Calculated properties

With GFN1-xTB (tight binding), we obtain for Ga4As3Sb [I-42m] a mean atomic volume of 25.3 Å3/atom. Calculations on tetragonal Al2ScN3 [I-4m2] (P = 10 GPa) with rSCAN yield a computed smallest direct gap of 2.904 eV. Experimentally, Bi2Se2Te (R-3m) has a thermal conductivity of 1.45 W/(m K) (n-type) and a thermal conductivity of 1.45 W/(m K) (n-type, conductivity 8.3e4 S/m). With rev-vdW-DF2, we obtain for tetradymite-type Bi2Se2Te (P = 1.5 GPa) a softest optical mode frequency at q = 0 (negative if unstable) of 44.68 cm^-1, a mean phonon thermal conductivity κ_ph at a temperature of 300 K of 2.353 W m⁻¹ K⁻¹, a κ_L (⊥ c, 300 K) of 2.647 W m⁻¹ K⁻¹, a κ_L along the c axis at room temperature of 1.765 W m⁻¹ K⁻¹ and a κ_l,avg (300 K, no isotope scattering) of 2.371 W m⁻¹ K⁻¹. Calculations on tetragonal CdRb2GeSe4 [I-42m] (at the lattice parameters of K2CdGeSe4) with r²SCAN yield a ⟨d_NN⟩ of 2.664 Å and a mean bond length between the Rb site and its 14 nearest neighbours of 3.626 Å. With HSE, we obtain for tetragonal Pt5Ir [P4/mmm] a computed bandgap energy of 0.00 eV. Calculations on cubic RhPt3 [Pm-3m] with r2SCAN+SOC (remark: doubtful) yield a mean carrier speed at the Fermi energy of 2.945 10⁵ m/s. With GGA-PBEsol, we obtain for rhombohedral Zn3Cd2S4Se [R3m] a stiffness matrix element C13 of 44.76 GPa, a stiffness matrix element C33 of 125.7 GPa, a stiffness matrix element C44 of 19.77 GPa, a polycrystalline Poisson's ratio ν (Hill average) of 0.339, a longitudinal sound velocity v_l (polycrystalline) of 4.568 km/s and a v_t (polycrystal) of 2.252 km/s. Calculations on cubic SnCrMn2 [F-43m] with HSE yield a DOS within ~0.2 eV of E_F of 0.465 states/eV per atom, an electron spin polarization in an energy window around E_F of -49.76 %, a stiffness matrix element C11 of 49.71 GPa, a stiffness matrix element C12 of 57.88 GPa, a stiffness matrix element C44 of 58.01 GPa and a maximum site-projected spin moment of 4.546 μB. Calculations on hexagonal CuPtSr2As2 [P-6m2] with GGA-PBEsol (remark: doubtful) yield an electron-phonon resistivity at 300 K of 42.8 micro-ohm cm. With GGA-PBEsol, we obtain for cubic CoCaLiH6 [F-43m] a softest optical mode frequency at q = 0 (negative if unstable) of 202.4 cm^-1, a mean clamped-ion dielectric constant of 4.606, a n_∞ (orientational average) of 2.146 and a birefringence (n_e − n_o) of 0.000. Calculations on orthorhombic TiAg2Cs2Se4 [C222] with GGA-PBEsol yield an electron effective mass of 0.73 m₀. With optB86b-vdW, we obtain for Mg2GeSn [I4/mmm] a mean atomic volume of 21.5 Å3/atom.